Calculated properties

Crystal & Space group & Theory & Remark & Result \\
\hline
BaPdCuSi & R3m & r2SCAN & - & small-sphere absorption in water over the 400–700 nm range 34 μm²/μm³; small-sphere absorption in water over the 700–1350 nm range 6.0 μm²/μm³ \\
C$_4$H$_{14}$N$_{16}$O$_2$ & P$\bar{1}$ & r2SCAN+rVV10 & - & shortest H–N distance 1.01 angstrom; shortest O–N distance 1.28 angstrom; shortest C–N distance 1.32 angstrom; nearest-neighbour spacing d(N–N) 1.33 angstrom \\
filled skutterudite LaPt$_4$Ge$_{12}$ & - & r2SCAN & - & Fermi-level density of states 0.59 per eV per atom \\
KWO(P2O7) & P21/c & r2SCAN+U & - & electron DOS mass m$_{de}$ 4.7 mₑ; electron effective density of states (Nc) at 300 K 2.5e+20 cm^-3; energy separation to the next conduction band of the same spin 0.00 eV; spin splitting between the conduction band edges 0.45 eV; effective mass of holes 6.2 mₑ; hole DOS mass m$_{dh}$ 7.7 mₑ \\
La$_2$Ta$_2$O$_7$F$_2$ & C2/m & r2SCAN & - & effective hole mass parallel to b 1.2 mₑ; a-axis hole effective mass 2.8 mₑ \\
LiBaBiCl6 & P312 & HSE06 & - & theoretical lowest direct bandgap 4.92 eV; theoretical E$_{gap}$ with SO coupling 3.70 eV; theoretical direct gap E$_g$,dir with spin-orbit coupling included 3.71 eV \\
Y$_2$Rh$_9$B$_6$ & P6/mmm & r2SCAN & - & optical dielectric constant (real part, 633 nm) 1.1; imaginary part of the dielectric function at 633 nm 19 \\
Nb$_3$TeICl$_6$ & P3m1 & r2SCAN+rVV10 & - & electron DOS mass m$_{de}$ 6.0 mₑ; electron effective density of states (Nc) at 300 K 3.7e+20 cm^-3; E$_{CB2}$ − E$_{CB1}$ 0.61 eV; effective mass of holes 7.2 mₑ; hole DOS mass m$_{dh}$ 11 mₑ; effective density of states in the valence band at 300 K 8.6e+20 cm^-3 \\
Ti2Co2Ir2ZnGa & P-4m2 & r2SCAN & - & magnetic moment 0.00 μB per atom \\
MnGa$_2$Al$_6$ & P$\bar{6}$2m & r2SCAN & - & magnetic moment on the manganese atom 2.82 μ_B \\
VMnAs$_2$ & P$\bar{3}$m1 & r2SCAN & - & ρ × λ (worst axis) 33.3 ×10⁻¹⁶ Ω m²; current spin polarisation P 23 % \\
C10H8Cl2Fe & C2/c & r2SCAN+rVV10 & - & Pugh ratio (K/G) 1.75; P-wave velocity V$_P$ 3.58 km/s; speed of sound (transverse waves) 2.04 km/s; average sound velocity 2.27 km/s; Debye temp. 309 K; amorphous limit of the lattice thermal conductivity 0.89 W/(m·K) \\
Sr$_3$Ca$_2$Pt$_2$ & C2/c & r2SCAN & - & partial DOS of Sr 4d states at E$_F$ per eV and Sr atom 0.52; partial DOS of Ca 3d states at E$_F$ per eV and Ca atom 0.35; partial DOS of Pt 5d states at E$_F$ per eV and Pt atom 0.084 \\
Er$_3$CrS$_6$ & Pnnm & HSE06 & 4f levels left out & theoretical band gap 1.21 eV \\
YbMnSi & Pnma & r2SCAN & - & imaginary part of the interband dielectric function at 3 eV 11; imaginary part of the interband dielectric function at 5 eV 7.8 \\
Ca3GeCl8 & R-3m & r2SCAN+rVV10 & - & Ge 4s orbital occupancy per atom 2.0; occupied Ge 4s band center relative to the valence band maximum -5.51 eV; Ge 4p orbital occupancy per atom 1.5; Cl 3p orbital occupancy per atom 5.6; occupied Cl 3p band center relative to the valence band maximum -2.27 eV \\
AgPb$_2$PuO$_6$ & R3 & r2SCAN & - & in-plane (ab) hole effective mass 4.6 mₑ; c-axis hole effective mass 11 mₑ \\
Cs3ScPu2Se6 & C2/m & r2SCAN+rVV10 & - & effective density of states in the valence band at 300 K 1.5e+19 cm^-3; energy separation to the next valence band of the same spin 0.16 eV; energy offset to the valence-band maximum of the other spin channel 1.26 eV \\
Ti$_2$WPd & P4/mmm & r2SCAN & - & partial DOS of Ti 3d states at E$_F$ per eV and Ti atom 0.62; partial DOS of W 5d states at E$_F$ per eV and W atom 0.55; partial DOS of Pd 4d states at E$_F$ per eV and Pd atom 0.23 \\
SrCaAgSn & F-43m & r2SCAN & - & N(E$_F$) with SOC 0.55 per eV per atom \\
Ba$_2$La$_3$Ti$_3$NbO$_{15}$ & P3c1 & r2SCAN & - & electron effective mass in the ab plane 2.4 mₑ \\
Sc$_3$RhIn$_3$Sn$_2$ & P$\bar{6}$2m & r2SCAN & - & intensity reflection coefficient at 450 nm 51 %; intensity reflection coefficient at 550 nm 52 %; intensity reflection coefficient at 633 nm 49 %; intensity reflection coefficient at 650 nm 50 % \\
CdCl2-type CoCl2 & R-3m & r2SCAN+U+rVV10 & - & mean net atomic charge of Co from Bader analysis 1.27 e; mean net atomic charge of Cl from Bader analysis -0.63 e \\
Y$_3$Mg$_4$Pd$_4$ & Immm & r2SCAN & - & mean net atomic charge of Y from Bader analysis 1.65 e; mean net atomic charge of Mg from Bader analysis 1.40 e; mean net atomic charge of Pd from Bader analysis -2.64 e \\
ErAcPdSe$_3$ & P2$_1$/m & r2SCAN+rVV10 & - & shortest Pd–Se distance 2.55 angstrom; shortest Er–Se distance 2.75 angstrom; shortest Ac–Se distance 3.09 angstrom \\
ScRu$_2$Ge & P4/mmm & r2SCAN & - & elastic shear modulus 87.5 GPa; Young's modulus 229 GPa; lateral contraction ratio ν 0.31; ρ$_{calc}$ 9.10 g/cc; inverse volume compressibility 199 GPa; universal elastic anisotropy (A$_U$) 0.22 \\
La2CuAs3O & Pnma & r2SCAN & - & mean Bader atomic volume of lanthanum 21.0 Å³; mean Bader atomic volume of copper 13.4 Å³; mean Bader atomic volume of arsenic 26.2 Å³; mean Bader atomic volume of oxygen 15.0 Å³ \\
BaMgRuP & P4/nmm & r2SCAN+rVV10 & - & electric field gradient V$_{zz}$ at P -1.63 ×10²¹ V/m²; P quadrupolar asymmetry parameter η$_Q$ 0.00 \\
CaSbF$_5$ & P2$_1$/c & r2SCAN & - & mean Bader atomic volume of calcium 11.9 Å³; mean Bader atomic volume of antimony 17.9 Å³; mean Bader atomic volume of fluorine 14.4 Å³ \\
CaZn$_3$V$_4$O$_{12}$ & P$\bar{1}$ & HSE06 & - & max. abs. magnetic moment per V atom (within atomic spheres) 0.82 μ_B \\
Nb4Zn5 & I4/mmm & r2SCAN & - & partial DOS of Nb 4d states at E$_F$ per eV and Nb atom 1.38; partial DOS of Zn 3d states at E$_F$ per eV and Zn atom 0.020 \\
Tl$_2$GeI$_2$Cl$_2$ & I4/mmm & r2SCAN+SOC & - & magnitude of the valence-band spin splitting 0.00 meV; linear spin-splitting coefficient for holes 0.00 eV Å; spin splitting of the conduction band 0.00 meV; CB spin-splitting coefficient α 0.00 eV Å \\